| Crystal | Space group | System | Functional | Remark | Result | expt. |
|---|---|---|---|---|---|---|
| YCrNbO6 | P21/c | - | r²SCAN+U | - | cell volume per atom 11.4 Å³/atom | - |
| MoZn3 | No. 221 | - | DFT-r2SCAN | - | cell volume per atom 14.0 Å³/atom | - |
| NaZnAl2N3 | C2/m | - | DFT-r2SCAN | - | cell volume per atom 12.7 Å³/atom | - |
| Cu3InO3 | No. 13 | - | DFT-r2SCAN | - | formation energy from the elements -0.93 eV atom⁻¹ | - |
| CdFe2Te4 | No. 7 | transition: Curie | HSE06 fit to orders | - | MFA Curie temperature from a fit to magnetic orderings calculated with HSE06 1266 K; paramagnetic Curie temperature θ_p by energy-mapping analysis with HSE06 -1575 K; magnon bandwidth from HSE06 energy mapping 147 meV | - |
| La2HfO4 | No. 25 | - | DFT-r2SCAN | - | cell volume per atom 17.7 Å³/atom | - |
| strontianite (SrCO3) | Pnma | - | DFT-HSE06 | - | theoretical E_gap 6.44 eV | - |
| kusachiite (bismuth cuprate) | - | - | r²SCAN+U | - | mass density 8.57 g/cm³; energy above the lowest-energy combination of other phases -29 meV atom⁻¹ | density 8.64 g/cm³ (kusachiite, X-ray density) |
| Tb13Cr3Ge2Te12 | P4mm | - | DFT-r2SCAN | - | bulk modulus K 64 GPa | - |
| Ag2Zn2O3(O2) | No. 5 | - | DFT-r2SCAN | - | cell volume per atom 13.5 Å³/atom | - |
| chromium(III) nitride (CrN) | No. 216 | (110)-oriented surface | DFT-r2SCAN | - | surface energy per unit area 1.73 J m⁻² | - |
| Fe2Ni4H | No. 65 | - | DFT-r2SCAN | - | theoretical E_gap 0.00 eV | - |
| Ba2Si(BF4)2F6 | R3 | - | G0W0 with the Bethe-Salpeter equation (from r²SCAN) | - | theoretical optical band gap (G0W0-BSE) 11.02 eV; lowest direct exciton energy (G0W0+BSE) 11.04 eV; theoretical electron–hole binding energy counted in the optical gap E_opt 1.65 eV | - |
| Co3Ni | P63/mmc | - | DFT-r2SCAN | - | formation energy from the elements -0.02 eV atom⁻¹ | - |
| Li4Fe3CoAs4 | No. 111 | - | DFT-r2SCAN | - | shear modulus of elasticity 37 GPa; Young's modulus (Y) 90 GPa | - |
| AlNb2O6 | P42/mnm | - | DFT-r2SCAN | - | magnetic moment per atom 0.00 μ_B/atom | - |
| Co3CuN | No. 221 | - | DFT-r2SCAN | - | bulk modulus K 214 GPa | - |
| AlGe4 | No. 51 | - | DFT-r2SCAN | - | cell volume per atom 21.6 Å³/atom | - |
| Y4ZrSi | No. 63 | - | DFT-r2SCAN | the magnetic order is undecided | magnetic moment per atom 0.13 μ_B/atom | - |
| BaZn4 | I4/mmm | - | the learned potential PET-MAD, at its own relaxed structure and not DFT's | - | equilibrium volume predicted by a machine-learned interatomic potential 21.68 Å³/atom; formation energy ΔE_f with structures relaxed and evaluated by a machine-learned interatomic potential -0.224 eV atom⁻¹; energy relative to competing phases from a machine-learning potential at its own optimized geometries 42 meV atom⁻¹ | - |
| V5O8 | No. 9 | - | r²SCAN+U | - | maximum local magnetic moment 1.54 μB; magnetic polarization J 0.76 T; energy advantage of parallel spin alignment over the best alternative arrangement 3 meV per magnetic atom | - |
| BaCr2SnS5 | No. 2 | - | DFT-r2SCAN | - | theoretical E_gap 1.79 eV | - |
| Sb4Si2Te13 | P2 | no spin | r²SCAN+rVV10 | - | mass density 5.90 g/cm³; cohesive energy 2.88 eV atom⁻¹; Fermi-level density of states 0.322 per eV per atom | - |
| SrVN2 | No. 129 | - | DFT-r2SCAN | - | cell volume per atom 13.8 Å³/atom | - |
| Li3AlCrO5 | No. 33 | - | r²SCAN+U | - | bulk modulus K 85 GPa | - |
| Mn7Ir | No. 225 | - | DFT-r2SCAN | - | magnetic moment per atom 1.24 μ_B/atom | - |
| Nb4B | R-3m | - | DFT-r2SCAN | - | magnetic moment per atom 0.00 μ_B/atom | - |
| ZrTiAs2 | No. 186 | - | DFT-r2SCAN | - | bulk modulus K 126 GPa | - |
| BiSb2Se5 | No. 12 | - | r²SCAN+rVV10 | - | cell volume per atom 29.5 Å³/atom | - |
| NiTiMoO6 | No. 163 | - | r²SCAN+U | - | formation energy from the elements -2.17 eV atom⁻¹ | - |
| Mg2Sc2O5 | No. 10 | - | DFT-r2SCAN | - | theoretical E_gap 4.35 eV | - |
| Nb3MnP4 | P-6m2 | - | r²SCAN+rVV10 | the magnetic order is undecided | magnetic moment per atom 0.39 μ_B/atom | - |